Q: What does r2SCANh give for Sr6PbO8 in Fm-3m?
A: The theoretical smallest direct gap is 2.886 eV.

Q: What does LDA give for TiSiC2 in P-4m2 (-1% uniaxial strain along [110])?
A: The theoretical smallest direct gap is 0.287 eV.

Task: estimate the HSE06 result for BeHgS2 in R3m.
Answer: theoretical smallest direct gap 1.897 eV

Task: estimate the SOGGA result for rhombohedral ZrSnCl6 in R-3 (uniaxial [0001] strain of +1.6%).
Answer: theoretical smallest direct gap 2.208 eV